First-principles data

Compound  Space group  System  Method  Remark  Highest phonon wavenumber at q = 0 (without LO–TO splitting) [1/cm]
NiRhF6  R-3  +2.4% biaxial strain in the (0001) plane  DFT-PBEsol  without LO-TO splitting  558
rhombohedral O6SrTeZn2  R-3, no. 148  -  hybrid DFT (HSE06)  without LO-TO splitting  707